## ordered Sc0.8In0.2N (I4/m), (001) in-plane biaxial strain of +1%
DFT-r2SCAN results
calculated smallest valence-to-conduction band gap at the same k-point: 1.895 eV

## Ni3 Ru1 Si4 Ti4 (Pm)
MACE-MPA-0 (machine-learned potential) results
lowest optical-branch frequency at the BZ center (negative for an imaginary mode): 116.5 1/cm

## S2 W1 (P6_3/mmc), (0001) in-plane biaxial strain of -2%
PBE+D3(BJ) results
ε⊥ (normal to the (0001) plane): 0.657 %

## Se1 Sn1 Te1 Zn1 (Pm)
DFT (LDA) results
cell volume per atom: 28 Å3/atom